RPBE//rev-vdW-DF2 gives the reaction IrF6* → IrF5* + F* on Ir(211) precovered with 3.7 Si per nm² (1.09 nm² cell) (remark: it may split as it lands; further bonds break past the saddle; the top lies below the separated reactants or products) an intrinsic activation energy of the surface step, from the adsorbed reactant of -0.05 eV.
rev-vdW-DF2 gives the reaction Rh(acac)(cod)* → Rh(acac)* + cod* on Rh(111) precovered with 5.7 NH per nm² (1.57 nm² cell, acac: acetylacetonate, cod: 1,5-cyclooctadiene) (remark: this method missed its lab check on clean surfaces' barriers; only an estimate, as no saddle converged) an intrinsic activation energy of the surface step, from the adsorbed reactant of 2.01 eV.
optB88-vdW//rev-vdW-DF2 predicts that the surface reaction SiH2Cl2_ad → SiH2Cl_ad + Cl_ad on Si-terminated WSi2(112) (tetragonal phase) in the presence of 18.5 coadsorbed W per nm² (slab area 1.24 × 10⁻¹⁴ cm² per cell) (remark: the same calculation in rev-vdW-DF2 missed its lab check on clean surfaces' barriers; the surface itself rearranges; an adsorbed state may be short-lived; it may split as it lands; the layer is metastable; only an estimate, as no saddle converged; further bonds break past the saddle) has an intrinsic activation energy of the surface step, from the adsorbed reactant of 0.09 eV.
RPBE//rev-vdW-DF2 gives N2H4* → 2 NH2* on Cl-precovered Mo(110) (5.3 Cl/nm²) (slab area 1.12 × 10⁻¹⁴ cm² per cell) (remark: the layer rearranges into a higher form than its reference, and a lower one may exist) an intrinsic activation energy of the surface step, from the adsorbed reactant of 0.30 eV, an activation energy of the reverse reaction from the separately adsorbed products of 2.45 eV and a ΔETS relative to the clean surface (gas-phase reference for both) of 0.44 eV.
RPBE//rev-vdW-DF2 predicts that the reaction CCO* → CO* + C* on Al/Ru-terminated RuAl(110) has an intrinsic activation energy of the surface step, from the adsorbed reactant of 0.42 eV.
optB88-vdW//rev-vdW-DF2 predicts that the Al(CH3)2Cl* → Al(CH3)2* + Cl* step on Al/Sc-terminated Al3Sc(111) carrying 2.5 preadsorbed N,N'-dimethylacetamidinate (Me-amd) ligands per nm² (2.03 nm² cell, Me-amd: N,N'-dimethylacetamidinate) (remark: the same calculation in rev-vdW-DF2 missed its lab check on clean surfaces' barriers) has an intrinsic activation energy of the surface step, from the adsorbed reactant of 0.34 eV and an apparent activation energy relative to the gas-phase reactant of -1.02 eV.
rev-vdW-DF2 predicts that the elementary step SiIN(C(CH3)(NCH(CH3)2))(CH(CH3)2)(ads) → SiN(C(CH3)(NCH(CH3)2))(CH(CH3)2)(ads) + I(ads) on NiSi(010) with Ni/Si termination, indexed with axes b < a < c (remark: this method missed its lab check) has an intrinsic activation energy of the surface step, from the adsorbed reactant of 0.12 eV.
RPBE//rev-vdW-DF2 predicts that the elementary step Rh(C2H4)2* → Rh(C2H4)* + C2H4* on RhAl(110) (Al/Rh termination) precovered with 4.0 Al(CH3) per nm² (slab area 1.01 × 10⁻¹⁴ cm² per cell) (remark: an adsorbed state may be short-lived) has an intrinsic activation energy of the surface step, from the adsorbed reactant of 0.39 eV.
r2SCAN+rVV10//rev-vdW-DF2 predicts that the dissociation of adsorbed SiFI into adsorbed SiI and F on the Si/Ti-terminated Ti5Si3(0001) surface (remark: the same calculation in rev-vdW-DF2 missed its lab check; run without spin, with rev-vdW-DF2's change with spin added; the program warned about an electronic state; the barrier may be too low, as DFT didn't follow the whole path) has an intrinsic activation energy of the surface step, from the adsorbed reactant of 0.37 eV.
optB88-vdW//rev-vdW-DF2 gives decomposition of adsorbed CH2C(CH2)NCCH2 to adsorbed CH2CNCCH2 and adsorbed CH2 on Co/Si-terminated CoSi2(110) (remark: the same calculation in rev-vdW-DF2 missed its lab check) an intrinsic activation energy of the surface step, from the adsorbed reactant of 1.43 eV.
rev-vdW-DF2 gives the dissociation of adsorbed SiCl4 into adsorbed SiCl3 and Cl on the Ta-covered, Si-terminated TaSi2(10-12) surface (17.7 Ta nm⁻²) (slab area 1.53 × 10⁻¹⁴ cm² per cell) (remark: this method missed its lab check on clean surfaces' barriers; the surface itself rearranges; an adsorbed state may be short-lived; it may split as it lands; the layer has a lower arrangement that the search missed; the path may rise further; only an estimate, as no saddle converged; further bonds break past the saddle) an intrinsic activation energy of the surface step, from the adsorbed reactant of 0.04 eV.
rev-vdW-DF2 predicts that dissociation of adsorbed Al(CH3)3Cl into Al(CH3)3* and Cl* on Al-terminated θ-CuAl2(001) (remark: this method missed its lab check) has an intrinsic activation energy of the surface step, from the adsorbed reactant of 0.38 eV.